According to DFT (r2SCAN), the (100) face of tetragonal YRuSi [P4/nmm, no. 129] (18.7 Å film) has an average nearest-neighbor distance ⟨dNN⟩ of 2.577 Å, a slab thickness d between the centres of the outermost atoms of 16.85 Å and a shortest interatomic distance of 2.393 Å.

According to DFT (r2SCAN), a neutral Mn vacancy (V(Mn)) in cubic Hf2MnIr [Fm-3m, no. 225] (32-atom cell, from the pure elements) has an E_form of 0.32 eV.

At the DFT-PBEsol level, the (001) face of monoclinic CsAlSe2 [C2/c, no. 15] (5.5 Å film) shows a surface formation energy of 0.44 J/m2.

At the SevenNet-0 (machine-learned potential) level, a neutral Ba vacancy (V(Ba)) in tetragonal Ba2Au3Sn4Ge [P-4m2, no. 115] (30-atom cell, from the pure elements) shows an E_form of 2.63 eV.

According to DFT-PBEsol, Fe substituting for Si in Ag2SiS3 [Cmc21] (1 in 6) has a total magnetization of the cell of 4.004 μB and a highest spin moment of any atom of 2.798 μB.

At the SevenNet-0 (machine-learned potential) level, a Cu-on-Pd substitution (Cu(Pd)) (site 2 of 5) in orthorhombic MnPd11 [Immm, no. 71] (1 in 33) (remark: not the ground state) shows a substitution energy E_sub of -0.05 eV.

At the DFT (r2SCAN) level, substitutional Cd (Cd(Ge)) in Ge-I (1 in 32) shows a unit-cell edge length a of 5.702 Å, a doped-site bond distance d_avg, averaged over the 4 nearest neighbours of 2.565 Å and a relative variation of the volume per atom of 1.449 %.

At the SevenNet-0 (machine-learned potential) level, a Pb-on-Ag substitution (Pb(Ag)) in tetragonal AgCu2MnSe4 [I-42m, no. 121] (1 in 4) shows a substitution energy E_sub of -0.64 eV.

According to DFT-PBEsol, an As-on-Sn substitution (As(Sn)) (site 2 of 2) in trigonal SnSi3 [P3m1, no. 156] (1 in 8) has an electronic density of states near the Fermi level (within about 0.4 eV) of 0.167 states/eV per atom.

According to vdW-DF, the (110) face of cubic MoMnIrSi [F-43m, no. 216] (6.3 Å film) (remark: doubtful) has an electron work function of 4.40 eV.

At the DFT-PBEsol level, the (100) surface of SrAg2Te2 [I4/mmm] (6.3 Å film) shows a surface formation energy of 0.71 J/m2.

According to v2-sregTM, monoclinic Fe5Sn [P2/m, no. 10] has a total magnetic moment per atom of 1.95 μ_B/atom.

At the DFT-PBEsol level, the (10-11) face of rhombohedral TaNiSi [R-3m, no. 166] (9.9 Å film) shows an electronic density of states near the Fermi level (within about 0.2 eV) of 0.733 states/eV per atom.

According to DFT (r2SCAN), Fe5Sb2As2 [Imm2] has an electronic density of states near the Fermi level (within about 0.4 eV) of 0.577 states/eV per atom, a spin polarisation near the Fermi level of -29.76 %, a highest spin moment of any atom of 2.884 μB and a mixing enthalpy with respect to Imm2 Fe5Sb4 and Imm2 Fe5As4 of 53.52 meV per atom.

According to revPBE0, orthorhombic RuGa2 [Fddd, no. 70] has a calculated largest eigenvalue gap in the neighborhood of the Fermi level of 1.191 eV and a calculated HOMO-LUMO energy gap ΔEHL of 1.191 eV. As measured, it has an optical gap of 0.85 eV (298 K).

At the PBEsol+D3 level, rhombohedral CdSnO3 [R3c, no. 161] shows a me* of 0.13 m0.